Simulation summary

With HSE, we obtain for monoclinic Hf1 O2 S2 Zr1 (P2₁) a calculated smallest direct band-gap energy Eg,dir of 4.37 eV.
With HSE, we obtain for orthorhombic Be1 Li2 O2 (Fdd2) a calculated smallest direct band-gap energy Eg,dir of 8.31 eV.